First-principles data

2H-MoSe2 (P63/mmc) with a substitutional C_Se density of 6.7×10²⁰ cm⁻³ (2.08% of the Se sublattice), periodically doped bulk layered solid, neutral dopants, cell held at the pristine r2SCAN+rVV10 size and shape, no spin-orbit interaction
functional: r²SCAN on r²SCAN+rVV10 geometries
remark: not checked against measurements
computed ⟨E⟩ − E_v of the impurity band in the bandgap: 0.76 eV
computed lower edge of the in-gap impurity band relative to the VBM: 0.73 eV
computed upper edge of the in-gap impurity band relative to the VBM: 0.81 eV
electron filling of the in-gap dopant band: 0.0 %
weight of the in-gap impurity states on the C site: 15 %
percentage of the dopant-induced band in the gap residing on the atoms next to carbon: 11 %